Simulation summary

## Co6Ge2Sc3U in P3m1
hybrid DFT (HSE06) results
calculated Eg: 0.00 eV

## CdFe6Ga in P4/mmm
r2SCAN+SOC results
mean density of states in a window of roughly ±0.2 eV centred on EF: 0.629 states/eV per atom
maximum local spin moment: 2.763 Bohr magnetons
max. abs. orbital moment on a single atom: 0.052 Bohr magnetons

## AsAu2Ca2Sb in P3m1, +3% biaxial strain parallel to (0001)
DFT (r2SCAN) results
remark: doubtful
E(ε) − E(0): 25.06 meV per atom

## CdHg3Se3Te3Zn2 in Cm
DFT (r2SCAN) results
mean bond length between the Hg site and its 4 nearest neighbours: 2.734 Å